First-principles data

clean TiN(100), C atom (in C4H12NSi; bonded to 3 H and C; one of 3 alike) of the adsorbed product of the step SiH2(NHtBu)2 → SiH2(NHtBu)* + NHtBu*, surface coverage 0.86 nm⁻² by r²SCAN on r²SCAN+rVV10 geometries (remark: the program warned about the relaxation's electronic state; the product may have lower forms; the hole is probably overscreened in this small cell) → Bader charge of C (with the core hole, counting its charge) -1.12 e, adsorbate's gain of Bader electrons with the core hole (which overstates the charge transfer) 0.63
4H-SiC, interstitial Co (Co_i), 4H polytype, charge -1, atom: C with 4 Si at 1.81 to 1.95 Å and 1 Co at 2.02 Å, 2.0 Å from the defect by r²SCAN → Bader charge of C (ground state) -2.67 e, change in the Bader charge of C (from the perfect crystal) 0.06 e
clean (-111)-oriented monoclinic HfO2 surface, C atom (bonded to H and 2 C; one of 2 alike) of intact adsorbed thiophene, surface coverage 0.76 nm⁻² by r²SCAN on r²SCAN+rVV10 geometries → Bader charge of C (ground state) 0.07 e, Bader charge of C (with the core hole, counting its charge) -1.22 e, adsorbate's gain of Bader electrons with the core hole (which overstates the charge transfer) 0.14, range of the initial-state C 1s shifts over the like atoms (highest less lowest) 0.21 eV
dimerized Si(100) (2×1) with a monolayer of H, one on each dimer atom, C atom (in C6H14O3V; bonded to H, O and 2 C; one of 2 alike) of the adsorbed product of the step Si-H* + VO(OiPr)3 → Si-VO(OiPr)2* + iPrOH, surface coverage 0.85 nm⁻² by r²SCAN on r²SCAN+rVV10 geometries (remark: the product may have lower forms) → Bader charge of C (ground state) 0.55 e, Bader charge of C (with the core hole, counting its charge) -0.56 e, adsorbate's gain of Bader electrons with the core hole (which overstates the charge transfer) 0.23
α-cristobalite SiO2(101) with 4.9 single silanols per nm², C atom (in C4H13N2OV; bonded to 3 H and N; one of 4 alike) of the adsorbed product of the step O-V(NMe2)3* + H2O → O-V(NMe2)2(OH)* + HNMe2 (earlier: V(NMe2)4 binds at O-H and loses NMe2 as HNMe2), coverage 0.61 per nm² by r²SCAN on r²SCAN+rVV10 geometries (remark: the product may have lower forms) → Bader charge of C (ground state) 0.36 e, Bader charge of C (with the core hole, counting its charge) -0.75 e, adsorbate's gain of Bader electrons with the core hole (which overstates the charge transfer) 0.10, range of the initial-state C 1s shifts over the like atoms (highest less lowest) 0.42 eV